Formula, Symmetry, Method, Result
Zn₃Au₉Sr₂, C222, r2SCAN+rVV10, magnetic moment 0.00 μB per atom
ZrCa₆O₈, Fm-3m, Boltzmann equation in the hybrid HSE06, "share of the lattice thermal conductivity that is tunnelling between modes at 300 K by the Boltzmann equation in HSE06 6.45 %; ratio of the best direction's lattice thermal conductivity to the worst's at 300 K by the Boltzmann equation in HSE06 1.00; lattice thermal conductivity in its worst direction at 300 K by the Boltzmann equation in HSE06 6.93 W/(m K); mean width of the phonons, as a share of their frequency, at 300 K by the Boltzmann equation in HSE06 2.03 %; mean lattice thermal conductivity in HSE06 at 300 K 6.93 W/(m K)"